At the r2SCAN level, the recoil ejection of HfF2 from the surface of monoclinic HfO₂(1̄11), initially bare, with O replaced by 2 F at 10.7 per nm² (HfF₂ with 4 Hf-F bonds to the surface given a translational kick straight out along the normal, its Hf starting 1.63 Å under the highest atom, in a 1.31 nm² cell at 0 K) shows a mean Hf–F anchoring bond length, pre-kick of 2.11 angstrom, a mean Hf–F bond distance within the group prior to the kick of 1.88 angstrom, a sum of Bader charges over the group's atoms prior to recoil of 1.47 e, a pre-kick Bader charge of the kicked Hf of 2.78 e and a mean partial charge from Bader analysis on the fluorine attached to it before momentum transfer of -0.74 e.